| Compound | Symmetry | Method | Remark | Result |
|---|---|---|---|---|
| rhombohedral Ti3Sb2S8 | R-3m, #166 | HSE06+D3 | - | theoretical minimum direct band gap 1.08 eV; theoretical density 3.76 g cm⁻³; energy relative to competing phases 82 meV atom⁻¹ |
| monoclinic CrVSiO5 | C2/c, #15 | r2SCAN | - | ΔEf -2.72 eV/atom |
| trigonal KCaGd3Y2O5Cl6 | P31m, #157 | r2SCAN | the magnetic order is undecided | magnetization M 0.39 μB per atom |
| triclinic Rb10MoAs14O2S2I2 | P1, #1 | r2SCAN | - | K0 10 GPa |